DFT results

compound  case  theory  remark  result
bare beta-Si₃N₄ (0001)  band of the C-H stretch of CH3 bonded to N (the 3rd highest in wavenumber of 3 such; one mode per cell) at the reacting site after the step Hf(NEtMe)4 → Hf(NEtMe)3* + NEtMe*, 1.5 nm² cell  rev-vdW-DF2  the product may have lower forms  mean length of the stretching bonds 1.142 Å
otherwise H-covered Si(001)-2×1, with its top layer of Ge  band of the symmetric Ge-B stretch of BH2 bonded to two Ge (one mode per cell) at the reacting site after the step B2H6(g) → BH3* + BH3(g) (at the two atoms of one dimer (bare Ge and bare Ge)), 2.4 nm² cell  GGA-PBEsol  the product may have lower forms  mean length of the stretching bonds 2.158 Å
Q³ α-cristobalite SiO₂(101) surface (4.9 SiOH nm⁻²)  band of the symmetric N-H stretch of NH2 bonded to Hf and N (one mode per cell) at the reacting site after the step O-HfCl3* + N2H4 → O-HfCl2(NHNH2)* + HCl (earlier: HfCl4 binds at O-H and loses Cl as HCl), 1.6 nm² cell  rev-vdW-DF2  the product may have lower forms  mean length of the stretching bonds 1.025 Å
surface-hydroxylated α-Al₂O₃(0001) with bridge-bonded OH at an areal density of 15.3 nm⁻²  band of the O-H stretch of weakly hydrogen-bonded OH bonded to two Al (the higher in wavenumber of 2 such; one mode per cell) at the reacting site after the step O-H* + SiMe2(NMe2)2 → O-SiMe2(NMe2)* + HNMe2, 1.4 nm² cell  rev-vdW-DF2  the product may have lower forms  mean length of the stretching bonds 0.966 Å
hydroxylated (1̄11) surface of monoclinic HfO₂ with 2.3 terminal OH/nm² and 2.3 bridging OH/nm²  band of the O-H stretch of hydrogen-bonded OH bonded to two Hf (2 modes per cell) at the reacting site before the step OH* + EtSH → SEt* + H2O, 1.3 nm² cell  r²SCAN+rVV10  -  mean length of the stretching bonds 0.997 Å; Cartesian force constant between the bond's two atoms (along the bond) 34.0 eV/Å²; hydrogen-bond length from H to O 1.73 Å
clean Si0.75Ge0.25(001)-2×1  band of the Si-Si stretch of SiH2 bonded to Si (one mode per cell) at the reacting site after the step Si2H6(g) → Si2H5* + H* (at the two atoms of one dimer (bare Si and bare Si)), 2.4 nm² cell  GGA-PBEsol  the product may have lower forms  mean length of the stretching bonds 2.347 Å
2×1-reconstructed (100) face of germanium with each row consisting of identically oriented OH–Ge–Ge–H dimers  band of the N-C stretch of CH3 bonded to N (mixed with the C-C stretch of CH3 bonded to C; skeletal bend at Hf bonded to three N and O; the lower in wavenumber of 2 such; one mode per cell) at the reacting site after the step O-H* + Hf(NEtMe)4 → O-Hf(NEtMe)3* + HNEtMe, 1.3 nm² cell  rev-vdW-DF2  the product may have lower forms  mean length of the stretching bonds 1.458 Å